First-principles data

At the PBE+D3(BJ) level, a 2D form of trigonal HfSTe (P3m1, no. 156) (thickness of 2 layers) shows a ⟨dNN⟩ of 2.649 Å, a thickness excluding van der Waals radii of 9.496 Å and a mean interlayer d-spacing of 6.269 Å.
At the r²SCAN level, the (110) surface of monoclinic ThBaTe4 (C2/m, no. 12) (11.4 Å slab) shows a ⟨dNN⟩ of 3.079 Å, a film thickness measured between the outermost atomic centers of 10.30 Å and a shortest nearest-neighbor distance of 2.826 Å.
According to PBEsol, the (0001) surface of tistarite (Ti2O3) (9.3 Å slab) has a ⟨dNN⟩ of 1.930 Å, a film thickness measured between the outermost atomic centers of 7.925 Å and a shortest nearest-neighbor distance of 1.823 Å.
According to PBEsol, the (010) surface of Si2As2O (Cmc21) (12.6 Å film) has a ⟨dNN⟩ of 1.930 Å, a film thickness measured between the outermost atomic centers of 10.40 Å and a shortest nearest-neighbor distance of 1.663 Å.
According to PBE, the (010) surface of monoclinic Sn2MgO3 (P2_1/m, no. 11) (8.0 Å slab) has a ⟨dNN⟩ of 2.066 Å, a film thickness measured between the outermost atomic centers of 6.101 Å and a shortest nearest-neighbor distance of 1.944 Å.
According to PBEsol, the (110) surface of tetragonal GaInSc2N4 (P4/mmm, no. 123) (9.0 Å slab) has a ⟨dNN⟩ of 2.141 Å, a film thickness measured between the outermost atomic centers of 6.948 Å and a shortest nearest-neighbor distance of 2.063 Å.
At the PBEsol level, the (100) surface of monoclinic GeSiN2O (P2_1, no. 4) (9.6 Å slab) shows a ⟨dNN⟩ of 1.683 Å, a film thickness measured between the outermost atomic centers of 8.074 Å and a shortest nearest-neighbor distance of 1.606 Å.
At the PBE level, the (100) surface of rutile IrO2 (11.4 Å slab) shows a ⟨dNN⟩ of 1.966 Å, a film thickness measured between the outermost atomic centers of 11.01 Å and a shortest nearest-neighbor distance of 1.950 Å.
According to PBEsol, the (11-20) surface of trigonal MgCaTe2 (P3m1, no. 156) (4.7 Å slab) has a ⟨dNN⟩ of 2.947 Å, a film thickness measured between the outermost atomic centers of 1.932 Å and a shortest nearest-neighbor distance of 2.896 Å.
At the PBEsol level, the (11-20) surface of trigonal AlBN2 (P3m1, no. 156) (12.8 Å slab) shows a ⟨dNN⟩ of 1.581 Å, a film thickness measured between the outermost atomic centers of 12.22 Å and a shortest nearest-neighbor distance of 1.449 Å.
At the PBEsol level, the (001) surface of tetragonal GeO2 (I4_1/amd, no. 141) (11.4 Å slab) shows a ⟨dNN⟩ of 1.885 Å, a film thickness measured between the outermost atomic centers of 10.09 Å and a shortest nearest-neighbor distance of 1.868 Å.
At the r²SCAN level, the (001) surface of orthorhombic Cs2Se (Pnma, no. 62) (21.4 Å slab) shows a ⟨dNN⟩ of 3.545 Å, a film thickness measured between the outermost atomic centers of 20.02 Å and a shortest nearest-neighbor distance of 3.465 Å.